| compound | space group | theory | calculated excess of the least direct gap over the band gap by DD-RSH-CAM [eV] |
|---|---|---|---|
| rubidium zinc aluminum fluoride (RbZnAlF6) | Pnma, No. 62 | DD-RSH-CAM with spin-orbit coupling | 0.00 |
| RaAg2SiSe4 | I222, No. 23 | DD-RSH-CAM with spin-orbit coupling | 0.22 |
| Ag3InF6 | P42/mcm | DD-RSH-CAM with spin-orbit coupling | 0.00 |
| BaSrCaH2S2 | I4mm, No. 107 | DD-RSH-CAM with spin-orbit coupling | 0.18 |